MACE-MPA-0+D3(BJ) (machine-learned potential) predicts that OsCaSrH6 (space group F-43m) has a formation energy per atom of -0.68 eV atom⁻¹.